Computed values

When a neutral missing nitrogen atom (site 2 of 4) in rhombohedral ScAl$_{5}$N$_{6}$ (R3, #146) (pure-element reservoirs, 24-atom supercell) is calculated with SevenNet-0+D3(BJ) (machine-learned potential), the formation energy is 5.57 eV.
We ran LDA on a neutral missing copper atom in sulvanite-type Cu$_{3}$TaSe$_{4}$ (pure-element reservoirs, 32-atom supercell) (remark: doubtful: it includes the strain energy of another functional's geometry) and found that its formation energy is 1.16 eV.
We ran LDA on a neutral missing aluminum atom (next to 8 Al and 4 Mg) in orthorhombic MgAl$_{3}$ (Cmmm, #65) (supercell size: 32 atoms, chemical potential limit: Mg-rich) (remark: doubtful: it includes the strain energy of another functional's geometry) and found that its formation energy is 1.03 eV.
When a neutral Co vacancy in CoCu5 (R-3m) (24-atom cell, Cu-rich) is calculated with PET-OMat-S (machine-learned potential), the formation energy is 2.56 eV.
When a neutral missing selenium atom in tetragonal ThOSe (P4/nmm, #129) (pure-element reservoirs, 24-atom supercell) is calculated with PBEsol, the formation energy is 3.87 eV.
We ran rSCAN on a neutral native tellurium interstitial in trigonal TiSnS$_{3}$Te (P3m1, #156) (pure-element reservoirs, 24-atom supercell) (remark: doubtful: it includes the strain energy of another functional's geometry) and found that its formation energy is 3.48 eV.
When a neutral nickel-on-tin antisite (site 1 of 2) in rhombohedral HfZrNi$_{2}$Sn$_{2}$ (R3m, #160) (pure-element reservoirs, 24-atom supercell) is calculated with PBE (remark: doubtful: it includes the strain energy of another functional's geometry), the formation energy is 2.60 eV.
We ran PBEsol on a neutral native gallium interstitial in 2H-GaAs (supercell size: 36 atoms, chemical potential limit: As-rich) and found that its formation energy is 2.60 eV.
We ran PET-OMAD-S (machine-learned potential) on a neutral native hafnium interstitial in tetragonal HfTiZr$_{2}$O$_{8}$ (I$\bar{4}$2m, #121) (pure-element reservoirs, 24-atom supercell) and found that its formation energy is 2.82 eV.
When a neutral missing indium atom in rhombohedral InP$_{3}$ (R$\bar{3}$m, #166) (supercell size: 32 atoms, chemical potential limit: In-rich) is calculated with PBE, the formation energy is 2.45 eV.
We ran r²SCAN on a neutral missing arsenic atom in ThCr2Si2-type BaRh$_{2}$As$_{2}$ (pure-element reservoirs, 25-atom supercell) (remark: doubtful: it includes the strain energy of another functional's geometry) and found that its formation energy is 2.25 eV.
We ran PET-OMat-S (machine-learned potential) on a neutral Ga interstitial in Ga2AlAs2Sb (Cm) (36-atom cell, from the pure elements) and found that its formation energy is 1.26 eV.
We ran PET-OMat-S (machine-learned potential) on a neutral missing indium atom (next to 3 As and 1 Sb) in trigonal In$_{2}$GaAs$_{2}$Sb (P3m1, #156) (pure-element reservoirs, 24-atom supercell) and found that its formation energy is 2.31 eV.
When a neutral ruthenium-on-aluminum antisite in tetragonal RuAl (P4/mmm, #123) (32-atom supercell at -2.4% equibiaxial strain parallel to (001), Al-rich growth conditions) is calculated with PET-OMAD-S (machine-learned potential), the formation energy is 3.05 eV.
When a neutral H interstitial in W4Ge3Si5 (Cm) (36-atom cell, from the pure elements) is calculated with r²SCAN (remark: doubtful: it includes the strain energy of another functional's geometry), the formation energy is 1.45 eV.
When a neutral missing sodium atom in tetragonal NaKCl$_{2}$ (P4/mmm, #123) (pure-element reservoirs, 32-atom supercell) is calculated with PBE, the formation energy is 4.45 eV.